| Compound | Space group | Theory | Result |
|---|---|---|---|
| HfSn2S5Se | P3m1 | optPBE-vdW | electron effective mass m* 0.49 m₀ |
| tetragonal Cs$_{2}$CaI$_{2}$Cl$_{2}$ | I4/mmm, #139 | DFT (r2SCAN) | mass density 3.186 g/cm^3; average nearest-neighbour interatomic distance 2.991 Å; lattice constant a 6.206 Å; lattice parameter c 17.07 Å; average distance between each I atom and its closest neighbour 3.103 Å; average distance between each Cl atom and its closest neighbour 2.677 Å |
| tetragonal MgSr$_{2}$Zn | P4/mmm, #123 | DFT-PBEsol | formation enthalpy -0.10 eV/atom |
| tetragonal PdPtNi$_{2}$Ge$_{2}$ | P4mm, #99 | DFT (r2SCAN) | calculated bandgap 0.00 eV |